DFT results

PdCoRu2Si8 (space group R-3m) by GGA-PBEsol => E_form -0.36 eV/atom